Calculated properties

Ge dangling bond back-bonded to two Ge and one O near the GeO2/Ge(001) interface, 0.9 Å into the Ge from interface 1, total charge 0, reaction: Ge-H + NH3 → Ge-NH2 + H2 / RPBE (remark: one path at one site in one model; the bonds that change differ from those named; an end point may not be fully relaxed; may include a change elsewhere in the stack; the path dips below its start; not checked against measurements) / initial state (IS) energy with the noninteracting neutral passivated defect and NH3 gas molecule as the reference 1.36 eV